Crystal  Space group  Case  Theory  Remark  Top optical phonon [cm-1]
Sn2SeTe  P4/mmm, tetragonal  -  PET-OMat-S (machine-learned potential)  without LO-TO splitting  76
C15Bi2O15W3  P-1, triclinic  under 1.5 GPa pressure  rVV10  without LO-TO splitting  2048
ZnNi2Br6  P-31m  -  rVV10  without LO-TO splitting  196
TiZnMg2  P4/mmm  -  HSE  without LO-TO splitting  333
TiNb3Co7Al  R3m, rhombohedral  -  PET-OMat-S (machine-learned potential)  without LO-TO splitting  447
Pb4H6Cl10Si4  P-1  -  r2SCAN+D3(BJ)  without LO-TO splitting  1808
MgNbRuAl  F-43m  -  PET-OMat-S (machine-learned potential)  without LO-TO splitting  350
NiAl3  Pmmm, orthorhombic  (001) plane strained biaxially by -0.8%  vdW-DF  without LO-TO splitting  351
TaNb4  C2/m, monoclinic  -  GGA-PBEsol  without LO-TO splitting  193
LiAgSnN2  P-4m2, tetragonal  -  SevenNet-l3i5 (machine-learned potential)  without LO-TO splitting  573
Nb8In  I4/mmm, tetragonal  -  PET-OMAD-S (machine-learned potential)  without LO-TO splitting  197
TiCo6Ge5  Cmmm, orthorhombic  -  GGA-PBEsol  without LO-TO splitting  274